DFT results

According to PET-OMat-S (machine-learned potential), NiCu₅Al₄ (space group P3m1) has a shear modulus (Hill average) of 30.11 GPa, a Young's modulus (Hill average) of 82.86 GPa, an elastic constant C11 of 176.9 GPa, an elastic constant C12 of 98.09 GPa, an elastic constant C13 of 71.93 GPa and an elastic constant C33 of 167.0 GPa.

At the r2SCAN+rVV10 level, Ta₂MoN₃ (space group P-6m2) (remark: doubtful: it includes the strain energy of another functional's geometry) shows a formation energy of -1.1 eV/atom.